Calculations on the reaction Hf(NEtMe)4 → C12H31HfN4* + H* (by C-H scission; Hf(NEtMe)4 = tetrakis(ethylmethylamido)hafnium) at a full inhibitor layer of (dimethylamino)trimethylsilane (bound by SiMe3(NMe2) → SiC5H14N* + ½ H2; 2.0 per nm²) on bare W(110) surface (1.48 nm² cell, gas at 10 Pa) with transition-state theory on optB88-vdW//r²SCAN+rVV10 (remark: not checked against measurements; its electronic state is in doubt; the inhibitors move aside, over an unknown barrier; with estimated vibrations) yield an Arrhenius activation energy referenced to the adsorbed state at 250 °C of 1.21 eV and a log10 of the rate constant from the adsorbed state in s⁻¹ at 250 °C of -2.2.
Calculations on the bound P–vacancy pair, with the vacancy on the Si site, in nickel monosilicide (#62) (P next to 6 Ni and 2 Si) with r²SCAN+rVV10 on rescaled r²SCAN geometries (remark: not checked against measurements) yield a ZPE-uncorrected E<sub>bind</sub>(P_i–vacancy) with attraction taken as positive of 4.45 eV and a zero-point-corrected vacancy binding energy E<sub>bind</sub> of interstitial P (ZPE from r2SCAN, positive when binding is favorable) of 4.45 eV.
Calculations on the reaction cyclo[C(CHCH2)CHCHCHCHCH]* + O* → cyclo[C(CHCH)CHCHCHCHCH]* + OH* on Ru(10-11) with rev-vdW-DF2 (remark: not checked against measurements) yield a reaction energy E<sub>rxn</sub>, non-interacting separate adsorbates of 0.38 eV.
With rev-vdW-DF2, we obtain for the reaction NiO(EtCp)* → Ni(EtCp)* + O* on Ni(111) (remark: this method missed its lab check) an E<sub>a</sub> from the adsorbed reactant of 0.17 eV.
Calculations on gaseous Nb(OH)⁻ (quartet, anion of: hydroxoniobium) with ωB97X-D3(BJ) yield a harmonic frequency ω_1 (of 3 modes, lowest first) of 567 cm⁻¹, a harmonic frequency ω_2 (of 3 modes, lowest first) of 599 cm⁻¹ and a harmonic frequency ω_3 (of 3 modes, lowest first) of 3796 cm⁻¹.
With PBE0-D3(BJ), we obtain for the gas-phase reaction Zr(OH)2 → Zr(OH) + OH (remark: a ground state's spin is unsure) a Zr-L bond length in the reactant (L = leaving ligand, bound through O) of 1.912 Å, a Σ(Wiberg-Mayer bond orders) to the leaving ligand of 1.08, a relaxed force constant of the cleaved bond, before cleavage of 353 N/m, a QTAIM charge of the leaving ligand in the reactant of -0.70 e and an electronic dissociation energy to unrelaxed fragments of 541 kJ mol⁻¹.
Calculations on the gas-phase dissociation BH2(SiMe3)⁻ → BH2 + SiMe3⁻ with ωB97M-V//ωB97X-D3(BJ) (remark: not checked against measurements) yield a ΔE<sub>diss</sub>(0 K) of 3.50 eV.
Calculations on an As<sub>Si</sub> center in β-silicon nitride (#176) (charge +1) with r2SCAN (remark: such values missed their lab check) yield an initial-state N 1s ΔBE referenced to the defect-free host (1 atom, distance to defect center 1.8 Å, algebraic minimum over 2 nonequivalent sites at that distance) of 1.49 eV, a nitrogen 1s initial-state chemical shift in binding energy, referenced to the perfect lattice and averaged over the 3 atoms in the higher-valued of 2 distinct sets lying 1.8 Å from the centre of the defect of 1.57 eV, an initial-state N 1s core-level binding energy shift relative to the pristine crystal for an atom 3.1 Å from the defect center of 0.61 eV, an initial-state N 1s core-level binding energy shift relative to the pristine crystal for an atom 3.3 Å from the defect center of 0.59 eV and an initial-state N 1s core-level binding energy shift relative to the pristine crystal for an atom 3.4 Å from the defect center of 0.54 eV.
Calculations on interstitial O in amorphous In-Ga-Zn oxide (In:Ga:Zn = 1:4:1) (at a site where it rests at charge 0 as a peroxide ion, with O bonded to Ga at 1.92 Å, Ga at 1.95 Å, and O bonded to Ga at 2.03 Å, Zn at 2.06 Å) with DD-PBE0 (remark: a learned potential made the glass; not checked against measurements, and a related check on crystals missed; a single hole may be bound too weakly; one site in one model) yield an acceptor level (0/-) below E<sub>c</sub> of 1.15 eV, a double acceptor level (-/2-) below E<sub>c</sub> of 1.75 eV, an acceptor level (0/-) above E<sub>v</sub> of 3.02 eV and a double acceptor level (-/2-) above E<sub>v</sub> of 2.41 eV.
Calculations on an O atom (bonded to 2 In and 2 Zn; 3.25 Å from the defect) at interstitial H (charge -1; as H on metal; nearest metals Zn at 1.6 Å, In at 1.9 Å, In at 2.4 Å, In at 3.1 Å and In at 3.2 Å) in amorphous indium gallium zinc oxide with an atomic ratio of In:Ga:Zn = 4:2:3 with LAK on r²SCAN geometries (remark: such values missed their lab check; a learned potential made the glass; usually not the lowest form at this charge; includes a lasting rearrangement of the glass) yield an oxygen-17 quadrupolar coupling C_Q of 2.76 MHz.
Calculations on the reaction H2* → 2 H* on Al-terminated θ-CuAl2(001) precovered with 2.7 (Cp) per nm² (1.83 nm² cell) with harmonic transition-state theory on r²SCAN+rVV10//rev-vdW-DF2 (remark: the same calculation in rev-vdW-DF2 missed its lab check on clean surfaces' barriers) yield a log10 of the rate constant of the forward reaction in s⁻¹ at 200 °C of 2.2, a log10 of the rate constant of the forward reaction in s⁻¹ at 300 °C of 3.6, a log10 of the rate constant of the forward reaction in s⁻¹ at 400 °C of 4.6, a lg(k<sub>rev</sub>/s⁻¹) at 300 °C, site-normalised, unit coverages of 3.8 and a base-10 logarithm of the reaction probability per incident gas molecule at 300 °C, if not blocked by the layer of -8.8.
Calculations on the perfect 60° dislocation in ZnSe (F-43m) (Burgers vector 1/2⟨110⟩, line along ⟨110⟩, glide plane (111), lowest core structure found, dipole array with cores 19 Å apart) with r2SCAN (remark: not checked against measurements; the cell has little or no gap, so it may not be converged) yield a minimum bond angle at the Se core of 82 ° and a widest bond angle at the selenium core of 134 °.
With ωB97X-D3(BJ), we obtain for gaseous As(iPr)Cl2⁺ (doublet, cation of: dichloro(isopropyl)arsine) a ZPVE of 2.641 eV.
With r2SCAN, we obtain for Si-terminated fluorite NiSi2(111) under a thin melt-quenched Ru layer (layer of 30 atoms per nm², mean of 2 samples, cut with its top layer 0.78 Å above the next (Ni) layer, 151 Å² surface cell) (remark: not checked against measurements; a learned potential made the layer; so thin a layer can crystallize, which makes the result depend on the cell) a k∥-conserving fraction of electron reflection of 0.55 and a R<sub>inter</sub> (fraction of electrons reflected into another band) of 0.39.
Calculations on the reaction Si-O + H2 → Si-H + H-O of one molecule with one Si-O bond in organosilicate glass (SiCOH) with one methyl group to each Si (modelled as Si22C22O33H66) (at one 1.64 Å bond picked for a low transition state, with the attacked Si bonded to 2 O and 2 C, and the leaving O to 2 Si at an angle of 137° to the bond, in the product) with r²SCAN+rVV10 (remark: the glass is a bond-switching model) yield an interatomic distance from the attacked Si center to the leaving-group O of 3.27 Å, a Si(attacked)–H(attacking, from the molecule) distance of 1.48 Å, a distance between the molecule's attacking and transferred hydrogen atoms of 2.47 Å and a distance of the transferred hydrogen atom from the leaving oxygen atom of 0.98 Å.
With PBEsol, we obtain for polar orthorhombic ZrO<sub>2</sub> (space group 29) with cation-site Ba at 3.12% and compensating O vacancies on 1.56% of the O sublattice ((111) film at +3% biaxial strain, one quasi-random Zr31BaO63 cell, uniform polarization reversal with oxygen crossing the cation planes, through Pbcm) (remark: not checked against measurements) a polarization reversal barrier of 149.5 meV per formula unit, an energy difference between the reversed and initial states at fixed dopant positions of 0.2 meV per formula unit and a ferroelectric polarization P<sub>s</sub> along c, half of the total reversal 2P_s of 73.2 μC/cm².
With r²SCAN-D4//PBE0-D3(BJ), we obtain for the gas-phase reaction TeH(OEt) → TeH2 + MeCHO (remark: not checked against measurements) a ΔH(298 K) of reaction of 2.6 kJ mol⁻¹.
Calculations on a 5-atom Ir cluster on TiN(111), with a full layer of O in the places of the next N, and H on one O in three (lowest form found, unreacted with the surface) with r²SCAN+rVV10 (remark: this method missed its lab check; a larger cell may hold a lower, longer shape; rests on an intact structure that is metastable against reacting with the surface; the program warned about an electronic state; an idealized termination) yield an energy gain per atom on clustering of isolated adatoms (positive if clustering is favorable) of 2.93 eV, a binding energy of one atom to the rest of the adsorbed cluster, relative to an isolated adatom (positive if bound) of 3.60 eV, a per-atom energy with the bulk metal as zero of 3.28 eV, a per-atom atomization energy of the supported cluster, to free atoms and the bare surface of 4.30 eV and a ΔE of fission into supported clusters of size 3 and 2 of 4.17 eV.
With r²SCAN+rVV10, we obtain for AlI<sub>3</sub> adsorbed on the clean Cu(111) surface (coverage 1.14 per nm², intact) (remark: this method missed its lab check; partly dissociated, with a bond stretched by over 18%; counts from the monomer, though the vapour can be largely dimers) an electronic adsorption energy ΔE<sub>ads</sub>, exothermic negative of -2.82 eV.
With ωB97M-V/C-PCM//B3LYP-D4, we obtain for the Ti-N bond-breaking reaction in wet etching of an oxidized titanium nitride surface (modeled as the cluster Ti(OH)<sub>3</sub>-NHTi(OH)<sub>3</sub>) by aqueous H<sub>2</sub>SO<sub>4</sub> (3 further explicit waters, etchant at 1 mol/L, its parts already together, a path on which the metal first binds the new group) (remark: this method missed its lab check; the change with temperature is unreliable; rough, as its top isn't a saddle; the metal has fewer neighbors than in many solids, so may react far more easily than its film; the metal may hold too few waters; ωB97M-V's barriers on metals are below measured ones; forms with a further bridge, which can be much lower, were left out) a lg(k/s⁻¹) per bond from Eyring theory at 80 °C and c(preassociated etchant) = 1 mol/L of 6.0 and a lg(k/s⁻¹) per bond from Eyring theory at 160 °C and c(preassociated etchant) = 1 mol/L of 7.6.
Calculations on the gas-phase dissociation GeMeI2 → GeMeI + I with PBE0-D3(BJ)//ωB97X-D3(BJ) (remark: not checked against measurements) yield a ΔE<sub>diss</sub>(0 K) of 1.64 eV.
Calculations on the SbCl<sub>2</sub>⁺ + SH⁻ channel in the electron-impact ion-pair dissociation of gas-phase SbCl<sub>2</sub>(SH) with B2GP-PLYP-D3(BJ)//ωB97X-D3(BJ) (remark: not checked against measurements) yield a thermochemical threshold E<sub>th</sub>(0 K) of 8.66 eV.
Calculations on N on O's site next to a vacancy of O in HfSiO4 (I41/amd) (charge -1, atom: O with 1 Si at 1.64 Å and 2 Hf at 2.08 to 2.29 Å, 2.5 Å from the defect) with HSE06 ΔSCF on r²SCAN geometries (remark: such values missed their lab check) yield an O 1s XPS chemical shift relative to the defect-free host of -0.69 eV.
With PBE0-D3(BJ)//ωB97X-D3(BJ), we obtain for the gas-phase dissociation Sn(NEtMe)3 → Sn(NEtMe)2 + NEtMe (remark: not checked against measurements) a ΔE<sub>diss</sub>(0 K) of 0.77 eV.